First-principles data

Q: What does DFT-r2SCAN give for an O atom (bonded to 2 In, 1 Ga and 1 Zn; 2.51 Å from the defect) at an O vacancy holding two H (charge 0; as two H on metals; the missing O was bonded to 2 In, 1 Ga and 1 Zn; nearest metals Ga at 1.7 Å, Zn at 2.0 Å, In at 2.2 Å, In at 2.6 Å and Zn at 3.3 Å) in InGaZnO$_4$ quenched into the amorphous state at 3 K ps⁻¹ (remark: not checked against measurements; a learned potential made the glass; with the core hole its sign may differ)?
A: The ΔE$_B$(O 1s, initial state) with respect to the pristine-film O average is 0.28 eV and the initial-state ΔBE(O 1s) vs. the same atom without the defect is 0.08 eV.